Computed values

RPBE//r2SCAN+rVV10 gives the reaction HBr(g) → Br(surface) + 1/2 H2(g) on initially bare Au(100), after adsorbing 5.9 Br per nm² (1.34 nm² cell) (remark: r2SCAN+rVV10 missed its lab check) an average ΔE of reaction over the coverage range from zero to the present coverage of -0.20 eV.
HSE predicts that interstitial H near the interface of amorphous HfO2 on amorphous Al2O3 (0.8 Å into the amorphous Al2O3 from interface 2, bonded to 1 O at charge +1, bonded to 2 Hf at charge -1) (remark: one site in one model; the H stays a proton, with its electrons on the stack's own atoms; not converged with the cell's size; a charge may be bound only by the small cell; its depth differs with its charge; this method missed its lab check) has a U_eff (q = 0) of -3.17 eV.
B2GP-PLYP-D3(BJ)//ωB97X-D3(BJ) predicts that dissociative electron attachment to gas-phase RhCl yielding Cl⁻ and Rh (remark: not checked against measurements; a ground state's spin is unsure; an atom's spin-orbit lowering may be too small) has a thermodynamic energy threshold E_thr at 0 K of -0.04 eV.
r2SCAN+rVV10 predicts that rutile TiO2 with 2 N for O and 1 O vacancy in 8 formula units (lowest arrangement found, stress-free, space group Imm2, the ideal rutile cell's axes a ≤ b) (remark: not checked against measurements; undoped rutile TiO2 comes out much too soft; includes local shifts around the defects) has an average polar shift of Ti in the a direction of 0.023 Å, an average polar displacement of Ti along b of 0.023 Å, an average Ti polar off-centering along c of 0.000 Å and an ionic polarisation (point-charge model, formal valences) of 7.8 μC/cm2.